At the DFT (PBE) level, SrHgPBr (No. 25) (+1% uniaxial strain parallel to [001]) shows a lowest optical phonon at the zone centre (negative if imaginary) of 34.08 cm⁻¹.
At the DFT (PBEsol) level, quartz (silica) (No. 154) (+1.2% uniaxial strain parallel to [0001]) shows a mean transverse strain of -0.139 %.
According to DFT (PBEsol), Ge3Si (No. 160) (+2.4% (11-20) biaxial strain) has a volume of 23.0 Å³ per atom.
At the vdW-DF-cx level, FeSi-type ruthenium monosilicide (+1.5% uniaxial strain parallel to [111]) shows a volume of 13.3 Å³ per atom.